DFT results

Within ωB97M-V/SMD//B3LYP-D4 with no outer waters, N₂H₄ in water (singlet; ligand, in any protonation state: hydrazine) is found to have an E(HOMO) of -9.642 eV, an E(LUMO) (may correspond to a diffuse state) of 1.590 eV, a continuum solvation energy of -22.7 kJ/mol and a dipole moment μ of 2.79 D.
[Zr(CH₄N₂O)(OH)₄(H₂O)] in water (distorted octahedral, singlet, ligand bound by 1 carbonyl O; ligand, in any protonation state: urea) was studied in ωB97M-V/SMD//B3LYP-D4 with no outer waters, where its E(HOMO) equals -10.235 eV, its E(LUMO) (may correspond to a diffuse state) equals 0.636 eV, its continuum solvation energy equals -182.4 kJ/mol and its dipole moment μ equals 14.67 D.
Within ωB97M-V/SMD//B3LYP-D4 with no outer waters, [HfF₄(OH)₂]2- (solvent: water) (octahedral, singlet) is found to have an E(HOMO) of -10.393 eV, an E(LUMO) (may correspond to a diffuse state) of 0.963 eV, a continuum solvation energy of -861.0 kJ/mol and a dipole moment in the center-of-mass frame of 0.35 D.
Within ωB97M-V/SMD//B3LYP-D4 with no outer waters, BiCl(OH)(H₂O)₄⁺ (aq) (pentagonal pyramidal, singlet) is found to have an E(HOMO) of -10.377 eV, an E(LUMO) (may correspond to a diffuse state) of 0.531 eV, a continuum solvation energy of -366.1 kJ/mol and a dipole moment in the center-of-mass frame of 12.94 D.
[HfF₂(OH)₃(H₂O)]⁻ dissolved in water (octahedral, singlet) was studied in ωB97M-V/SMD//B3LYP-D4 with no outer waters, where its E(HOMO) equals -10.491 eV, its E(LUMO) (may correspond to a diffuse state) equals 0.744 eV, its continuum solvation energy equals -339.6 kJ/mol and its dipole moment in the center-of-mass frame equals 8.27 D.
[PO₂(OH)₂]⁻ dissolved in water (tetrahedral, singlet) was studied in ωB97M-V/SMD//B3LYP-D4 with no outer waters, where its E(HOMO) equals -10.178 eV, its E(LUMO) (may correspond to a diffuse state) equals 0.927 eV, its continuum solvation energy equals -311.0 kJ/mol and its dipole moment in the center-of-mass frame equals 6.64 D.
H₂PO₂⁻ dissolved in water (singlet; ligand, in any protonation state: hypophosphite) was studied in ωB97M-V/SMD//B3LYP-D4 with no outer waters, where its E(HOMO) equals -9.719 eV, its E(LUMO) (may correspond to a diffuse state) equals 1.410 eV, its continuum solvation energy equals -283.7 kJ/mol and its dipole moment in the center-of-mass frame equals 4.06 D.
HS₂O₃⁻ dissolved in water (singlet, protonated at S; ligand, in any protonation state: thiosulfate) was studied in ωB97M-V/SMD//B3LYP-D4 with no outer waters, where its E(HOMO) equals -9.504 eV, its E(LUMO) (may correspond to a diffuse state) equals 0.735 eV, its continuum solvation energy equals -255.0 kJ/mol and its dipole moment in the center-of-mass frame equals 4.81 D.
Within ωB97M-V/SMD//B3LYP-D4 with no outer waters, the hydrated C₂H₈NO⁺ ion in solution (singlet, protonated at alcohol O and amine N; ligand, in any protonation state: ethanolamine) is found to have an E(HOMO) of -10.752 eV, an E(LUMO) (may correspond to a diffuse state) of 1.036 eV, a continuum solvation energy of -308.7 kJ/mol and a dipole moment in the center-of-mass frame of 6.17 D.
aqueous [Ru(H2PO4)2(H2O)4]⁺ (octahedral, doublet, ligand bound by 2 phosphoryl O, protonated at phosphoryl O ×4; ligand, in any protonation state: phosphate) was studied in ωB97M-V/SMD//B3LYP-D4 with no outer waters, where its E(HOMO) equals -9.781 eV, its E(LUMO) (may correspond to a diffuse state) equals -1.173 eV, its continuum solvation energy equals -400.6 kJ/mol and its dipole moment in the center-of-mass frame equals 15.93 D.
Within ωB97M-V/SMD//B3LYP-D4 with no outer waters, [Ga(CHO₂)(H₂O)₅]²⁺(aq) (octahedral, singlet, ligand bound by 1 carboxyl O; ligand, in any protonation state: formate) is found to have an E(HOMO) of -11.066 eV, an E(LUMO) (may correspond to a diffuse state) of 0.233 eV, a continuum solvation energy of -1018.6 kJ/mol and a dipole moment in the center-of-mass frame of 15.82 D.
Within ωB97M-V/SMD//B3LYP-D4 with no outer waters, [Sr(H₂O)₉]²⁺(aq) (tricapped trigonal prismatic, singlet) is found to have an E(HOMO) of -11.911 eV, an E(LUMO) (may correspond to a diffuse state) of 0.243 eV, a continuum solvation energy of -810.6 kJ/mol and a dipole moment in the center-of-mass frame of 2.16 D.
Within ωB97M-V/SMD//B3LYP-D4 with no outer waters, aqueous C4H15N3²⁺ (singlet, protonated at amine N ×2; ligand, in any protonation state: diethylenetriamine) is found to have an E(HOMO) of -9.457 eV, an E(LUMO) (may correspond to a diffuse state) of 1.012 eV, a continuum solvation energy of -878.9 kJ/mol and a dipole moment in the center-of-mass frame of 8.79 D.
Within ωB97M-V/SMD//B3LYP-D4 with no outer waters, aqueous [Si(H3SiO4)(OH)3] (tetrahedral, singlet, ligand bound by 1 O, protonated at O ×3; ligand, in any protonation state: silicate) is found to have an E(HOMO) of -11.581 eV, an E(LUMO) (may correspond to a diffuse state) of 0.480 eV, a continuum solvation energy of -107.7 kJ/mol and a dipole moment μ of 4.93 D.
Within ωB97M-V/SMD//B3LYP-D4 with no outer waters, Ta(OH)₄(H₂O)₂⁺ (aq) (distorted octahedral, singlet) is found to have an E(HOMO) of -11.487 eV, an E(LUMO) (may correspond to a diffuse state) of 0.539 eV, a continuum solvation energy of -391.4 kJ/mol and a dipole moment in the center-of-mass frame of 14.19 D.
[Ti(C₅H₇O₂)(OH)(H₂O)₃]²⁺(aq) (octahedral, singlet, ligand bound by 2 carbonyl O; ligand, in any protonation state: acetylacetonate) was studied in ωB97M-V/SMD//B3LYP-D4 with no outer waters, where its E(HOMO) equals -9.875 eV, its E(LUMO) (may correspond to a diffuse state) equals -1.077 eV, its continuum solvation energy equals -841.3 kJ/mol and its dipole moment in the center-of-mass frame equals 10.35 D.